r2SCAN ΔSCF on r2SCAN+rVV10 geometries run on clean C54-TiSi2(001), surface Si atom (bonded to 4 Ti and 2 Si, and to C of the adsorbate; level with the adsorbate-free surface's top heavy atom; one of 2 alike) beside reacted CF2 (split into CF (on Si and Ti) and F (on Ti)), coverage 0.64 × 10¹⁴ cm⁻² (remark: its lab check passed, but had no case like this; the thin slab distorts; the surface is metastable, as it has a lower form; other products may be lower) finished: Si 2p3/2 binding energy (referenced to the Fermi level, calibrated to one measured line) = 99.34 eV, binding energy offset of the silicon 2p3/2 photoemission peak from the substrate's own peak = 0.37 eV, Si 2p3/2 XPS shift due to initial-state effects, measured from the substrate's own peak = 0.30 eV, core-hole screening contribution to the Si 2p3/2 BE shift relative to the substrate signal = 0.07 eV
HSE06-D3(BJ)//r2SCAN+rVV10 run on fluorinated rutile SnO2(110) (9.3 F/nm²), reaction Sn* + 4 F* + 2 N2H4(g) → Sn vacancy + SnF4(N2H4)2(g) at a top Sn atom (originally bonded to 5 O and 1 F), periodic surface cell, 1.29 nm² in area (remark: not checked against measurements; sensitive to the slab's thickness) finished: overall reaction energy per atom removed = 3.18 eV
RPBE ΔSCF on r2SCAN+rVV10 geometries run on bare Pt(111), surface Pt atom (bonded to 9 Pt, and to Ti of the adsorbate; 0.2 Å above the adsorbate-free surface's top heavy atom; one of 2 alike) beside the adsorbed product of the step TiCl3* → TiCl2* + Cl* (earlier: TiCl4 dissociates at its bond to Cl), coverage 0.94 per nm² (remark: its lab check passed, but had no case like this; the program warned about the relaxation's electronic state; the product may have lower forms) finished: Pt 4f7/2 binding energy (referenced to the Fermi level, calibrated to one measured line) = 71.43 eV, binding energy offset of the platinum 4f7/2 photoemission peak from the substrate's own peak = 0.37 eV
r2SCAN-D4//ωB97X-D3(BJ) run on protonolysis reaction Rh(CH2CHCH2)(CO)2 + CH3C(O)OH → Rh(CH3C(O)O)(CO)2 + CH3CHCH2 in the gas phase (remark: the same calculation in ωB97M-V missed its lab check on activation energies; part of the path wasn't followed, so the barrier may be higher) finished: 298 K activation enthalpy for the singlet channel measured from the separated-reactant asymptote = 35.4 kJ/mol
HSE run on ordered Hf0.5Zr0.5O2 (Cmmm), substitutional Y on the Zr site finished: displacement of Y from the lattice site in charge state +1 = 0.06 Å
HSE06 on r2SCAN geometries run on amorphous phase of In-Ga-Zn-O with 3:2:1 cation stoichiometry, Ga atom (bonded to 4 O; 3.39 Å from the defect) at an O vacancy holding one H (charge -1; as H on metal; the missing O was bonded to 2 In and 1 Ga; nearest metals In at 1.9 Å, In at 2.1 Å, Ga at 2.4 Å, Ga at 3.3 Å and Ga at 3.4 Å) (remark: such values missed their lab check; a learned potential made the glass; it may ionize in a larger cell; metals trap two of the electrons, and in HSE06 such forms are almost never as stable as charge +1) finished: ⁷¹Ga C_Q = 24.7 MHz
HSE06-D3(BJ)//r2SCAN+rVV10 run on pristine α-Al2O3(0001), etch step CF4(g) → CF2 (on 1 O) + 2 F (each on 1 Al), with the surface's O-Al formed, and O-Al parted (CF4 breaking its C-F bond), periodic surface cell, 1.37 nm² in area (remark: not checked against measurements) finished: reactant adsorption energy before reaction (negative means binding) = -0.34 eV, reaction energy referenced to the separated reactants = -2.23 eV
HSE06 on r2SCAN geometries run on InP (F-43m), V_P at the In core of the 30° Shockley partial dislocation, Burgers vector 1/6⟨112⟩, line along ⟨110⟩, glide plane (111), core structure: glide set, with its core atoms paired along the line, one defect per 16.7 Å of line (remark: not checked against measurements; includes the potential of a charged line, which depends on the cell) finished: ε(+1/-1) − E_VBM,bulk at the core = 1.06 eV
r2SCAN+rVV10 on rev-vdW-DF2 geometries run on bare (110) surface of NiAl, ordered monolayer of the thiol C6HF5S (R-SH → RS* + ½ H2, R = pentafluorophenyl), packing density 4.33 molecules/nm², 2 per supercell (remark: this kind of calculation missed its lab check; such changes were mostly too negative) finished: work function shift relative to the uncoated surface = -0.12 eV
optB86b-vdW run on a parallel bilayer of CdI2 in AbC AbC stacking, sites lettered from the bottom, anions in capitals (remark: not checked against measurements) finished: calculated energy band gap = 2.27 eV
r²SCAN run on a-Ga-Zn-O (cation ratio Ga:Zn = 1:2), Ga atom (bonded to 4 O; 3.98 Å from the defect) at an O vacancy (charge 0; the missing O was bonded to 4 Zn; nearest metals Zn at 1.4 Å, Zn at 1.4 Å, Zn at 1.7 Å, Zn at 3.1 Å and Zn at 3.4 Å) (remark: such values missed their lab check; a learned potential made the glass) finished: ⁷¹Ga C_Q = -11.8 MHz, EFG asymmetry parameter η = 0.79
PBEsol ΔSCF on HSE06 geometries run on SiO2 on Si0.75Ge0.25(001) strained to Si, Si atom (bonded to 3 Si at 2.35 to 2.43 Å; 2.0 Å from the defect's centre; 6.6 Å into the Si0.75Ge0.25 from the interface) at a Ge vacancy (charge -1; spin moment 1 μB; 7.7 Å into the Si0.75Ge0.25 from the interface) in a stack (remark: atoms' shifts narrowly missed their lab check; one small model of the interface; the alloy is an ordered stand-in; the frozen core made Si's shifts 12% too large in test molecules) finished: ΔE_init(Si 2p) relative to the mean binding energy inside defect-free Si0.75Ge0.25 = -0.30 eV, core-hole relaxation part of the Si 2p chemical shift with respect to the mean line inside the defect-free Si0.75Ge0.25 = -0.26 eV
r2SCAN molecular dynamics run on initially bare Al(111), then modified (added H: 1.2 per nm²), recoil ejection of AlH from the surface, kick along the outward normal to the group AlH as a whole, which has 9 Al-Al and 2 H-Al bonds to the surface and whose Al lies 0.86 Å below the highest atom, 0.83 nm² cell at 0 K, one trajectory after a recoil of 4.734 eV, the departing fragment being the kicked atoms with any ligands that hung on them, less any that have broken away finished: height of the departing fragment above its starting position at 9.24 fs = 0.52 Å, height of the departing fragment above its starting position at 19.11 fs = 1.04 Å, height of the departing fragment above its starting position at 29.6 fs = 1.56 Å, height of the departing fragment above its starting position at 40.8 fs = 2.06 Å, height of the departing fragment above its starting position at 52.83 fs = 2.57 Å, height of the departing fragment above its starting position at 65.39 fs = 3.05 Å
PBE0-D3(BJ) on r2SCAN+rVV10 geometries run on CaMgSi2O6 (amorphous), reaction Mg-O + NH3 → Mg-NH2 + H-O of one molecule with one Mg-O bond, 3 typical bonds, averaged (remark: barely checked against measurements; a learned potential made the glass; probably about 0.2 eV too low, to judge by coupled cluster on molecules; the search is unsure in glasses with a metal; many such bonds gave no path; at some sites the attacked bond doesn't fully break; at some sites the product is barely a minimum) finished: barrier height ΔE‡ relative to the infinitely separated molecule and glass = 1.72 eV
r2SCAN with semicore states run on a-In-Ga-O (cation ratio In:Ga = 1:1), In atom (bonded to 5 O at 2.04 to 2.26 Å) (the higher in coupling of 2 such), defect-free, melt-quenched sample 6 (remark: such values missed their lab check, which had only other elements; a learned potential made the glass; the sign means little, as η is near 1) finished: ¹¹⁵In nuclear quadrupole coupling constant (C_Q) = 245 MHz
PBEsol on HSE06 geometries run on BN (F-43m), Be on B's site next to a vacancy of N, charge +1, spin 1/2, about C3v symmetry finished: net spin magnetization summed over all B sites = 0.67 electrons, net spin magnetization summed over all Be sites = 0.11 electrons, net spin magnetization summed over all N sites = 0.22 electrons
HSE06 on r2SCAN geometries run on amorphous phase of In-Ga-Zn-O with 1:2:1 cation stoichiometry, O atom (bonded to 3 Ga; 2.41 Å from the defect) at interstitial H (charge -1; as H on metal; nearest metals Zn at 1.6 Å, Ga at 1.9 Å, Ga at 3.0 Å, Ga at 3.1 Å and Ga at 3.2 Å) (remark: such values missed their lab check; a learned potential made the glass; usually not the lowest form at this charge) finished: electric quadrupole coupling constant C_Q of the O-17 nucleus = 5.31 MHz
HSE run on w-AlN, Hf–Hf complex (Hf(Al)–Hf(Al)), ground-state structure at each charge state q (remark: not checked against measurements) finished: lowest principal value of the defect elastic dipole, q = -1, Fermi energy at the valence-band maximum (expansion positive) = 12.6 eV, middle eigenvalue of the elastic dipole tensor, charge state -1, EF at the valence band maximum (positive for lattice expansion) = 33.6 eV, largest elastic dipole eigenvalue at charge -1, Fermi energy at the valence-band maximum (positive if the lattice expands) = 36.2 eV
rev-vdW-DF2 run on Ir in place of one Ti atom 4.5 Å below the Ti(0001) surface (remark: this method missed its lab check on pure metals; magnetic, but relaxed without spin) finished: formation energy of substitutional Ir on the Ti site (referenced to the elemental solids) = -1.49 eV
HSE run on low quartz (O2Si), C–H complex (C(Si)–H(i)), net magnetization 0 μB (q = +1), 1 μB (q = 0), metastable geometry for q = 0 (remark: one charge is never the lowest (negative U); such values missed their lab check) finished: lattice relaxation energy in charge state +1, starting from the relaxed structure of charge state 0 = 2.77 eV, lattice relaxation energy in charge state 0, starting from the relaxed structure of charge state +1 = 2.01 eV
CCSD(T)//ωB97X-D3(BJ) run on the gas-phase dissociative electron attachment e⁻ + SiMe2(OEt)2 → SiMe2(OEt) + OEt⁻ (remark: not checked against measurements) finished: 0 K thermochemical threshold energy = 3.61 eV
ωB97M-V/SMD//B3LYP-D4 run on attack of aqueous OH⁻ that breaks the Si–Si bond of the Si cluster model SiH3-SiH3, associative attack at 1 molar etchant, with 4 more water molecules included explicitly (remark: this method missed its lab check) finished: free energy of activation ΔG_act (25 °C, max. rise from reactants or any prior minimum) = 43.6 kJ/mol, lg(k/s⁻¹) per bond from Eyring theory at 25 °C and c(etchant) = 1 mol/L = 5.2, log_10 of the second-order transition-state theory rate constant per bond in M⁻¹ s⁻¹ (25 °C, dilute limit) = 5.2
RPBE//r2SCAN+rVV10 run on GaAs(110) with Ga-OH and As-H surface groups, one on each top Ga and As atom, reaction O-H* + TiCl4 → O-TiCl3* + HCl (first ligand exchange), slab model with a 1.35 nm² lateral cell (remark: not checked against measurements) finished: reactant adsorption energy (negative if bound) = 0.12 eV, ΔE_rxn from the separated reactants to the separated products = -0.09 eV, E_rxn at the most stable site found (separated products vs. separated reactants) = -0.16 eV, ΔE_rxn from the separated reactants to the adsorbed products, prior to desorption = -0.08 eV, E_des of the gaseous product = -0.01 eV
r2SCAN molecular dynamics run on hydroxylated monoclinic HfO2(-111) (2.3 terminal and 2.3 bridging OH per nm²) with OH replaced by Cl at 3.1 per nm², recoil ejection of HfCl from the surface, HfCl (bridging ligands included) kicked normal to and out of the surface, 6 Hf-O, 1 Hf-Cl and 1 Cl-Hf bonds to the surface, Hf lying 2.51 Å below the top atom, 1.31 nm² lateral cell, 0 K (remark: not checked against measurements) finished: estimated outward kinetic energy of the ejected HfCl2O2 after a recoil of 24.47 eV = 1.17 eV, estimated outward kinetic energy of the ejected HfCl2O2 after a recoil of 26.44 eV = 3.05 eV, estimated outward kinetic energy of the ejected HfCl2O2 after a recoil of 30.73 eV = 6.16 eV
rev-vdW-DF2 run on subsurface interstitial O in stepped Ru(10-15), weakest-bound of 5 O_ads per cell (4.9 nm⁻²) taken to its lowest-energy site with depth between 2.15 and 4.3 Å, the rest remaining O_ads finished: lowest of the three vibrational frequencies of O (host atoms fixed) = 598 1/cm, frequency ν of the second stiffest of the three localized O modes with the host held fixed = 613 1/cm, O local vibrational mode (LVM) frequency, highest of three, host frozen = 719 1/cm
G0W0@ωB97X-D3(BJ)//ωB97X-D3(BJ) run on gaseous BMe3(OMe2), name: (dimethyl ether)trimethylboron finished: IE of occupied level 13, numbered from the top with degenerate levels merged = 17.6 eV
HSE06 on r2SCAN geometries run on amorphous Ga2O3, Ga atom (with a share of the trapped electrons; neighbours O at 1.90, 1.94 and 1.96 Å; nearest metal Ga at 2.45 Å; 2.54 Å from the defect) at interstitial H (charge -1; as a hydroxyl; nearest metals Ga at 2.4 Å, Ga at 2.5 Å, Ga at 2.7 Å, Ga at 2.9 Å and Ga at 3.2 Å) (remark: such values missed their lab check; a learned potential made the glass; metals trap two of the electrons; includes a lasting rearrangement of the glass) finished: ⁷¹Ga C_Q = -24.6 MHz, EFG asymmetry parameter η = 0.82
r²SCAN run on oxygen vacancy (V_O) in the vicinity of the HfO2/Ge(001) interface, 3.4 Å into the amorphous HfO2 from interface 1, the upper (001) face of Ge against HfO2, at a site bonded to 3 Hf, Fermi level at the VBM of Ge, against O2 molecules (remark: one site in one model; a lower structure may be missing; not checked against measurements) finished: defect formation energy E_f for q = +2 = 2.44 eV
r2SCAN with a full core hole run on amorphous phase of In-Ga-Zn-O with 5:1:6 cation stoichiometry, O atom (of a hydroxyl; neighbours Zn at 2.01 Å (which has 4 O), Zn at 2.08 Å (4 O), Zn at 2.14 Å (5 O); H at 0.974 Å; 0.97 Å from the defect) at interstitial H (charge +1; as a hydroxyl; nearest metals Zn at 2.5 Å, Zn at 2.5 Å, Zn at 2.5 Å, Zn at 2.6 Å and Zn at 2.8 Å), 1 eV broadening, energies calibrated against the measured ZnO peak (remark: such values missed their lab check; a learned potential made the glass; includes a lasting rearrangement of the glass) finished: leading-edge position of the O K-edge XAS at σ_abs = 0.25 Mb = 533.92 eV, E_centroid (O K-edge XAS, 528–548 eV) = 539.04 eV, O K-edge absorption peak energy (single peak) = 537.0 eV
ωB97X-D3(BJ) run on the product complex of the gas-phase protolysis Ti(N(CH3)2)4 + CH3CH(CH3)OH → Ti(CH3CH(CH3)O)(N(CH3)2)3 + HN(CH3)2, singlet finished: length of the Ti–N bond that is cleaved in the reaction = 2.43 Å, Ti-N MBO (bond broken on reaction) = 0.28, length of the H–O bond that is cleaved in the reaction = 2.77 Å, H-O MBO (bond broken on reaction) = 0.00, titanium–oxygen distance for the bond that the reaction forms = 1.84 Å, MBO(Ti–O) for the bond formed during the reaction = 0.93
r²SCAN run on amorphous phase of In-Ga-Zn-O with 1:3:2 cation stoichiometry, O atom (bonded to 1 Ga and 3 Zn; 3.55 Å from the defect) at interstitial H (charge +1; as a hydroxyl; nearest metals Zn at 2.3 Å, Ga at 2.3 Å, Zn at 2.8 Å, Ga at 2.9 Å and Ga at 3.0 Å) (remark: not checked against measurements; a learned potential made the glass; includes a lasting rearrangement of the glass; without the cell's charged background, about 0.2 eV higher per unit of positive charge; with the core hole its sign may differ) finished: initial-state O 1s core-level binding energy shift relative to the O average in the defect-free film = 0.58 eV, defect-induced initial-state shift in the O 1s binding energy of the same atom = 0.28 eV
rev-vdW-DF2 run on hydrogen adatom on Si-terminated TaSi2(10-12) bearing 15.7 preadsorbed Si atoms per square nanometre, slab area 1.53 × 10⁻¹⁴ cm² per cell (remark: the layer has a lower arrangement that the search missed; the layer is metastable) finished: sum of net atomic Bader charges over the adsorbate = -0.62 e, change in surface work function after adsorption = -0.10 eV, highest harmonic vibrational frequency of the adsorbate = 2044 1/cm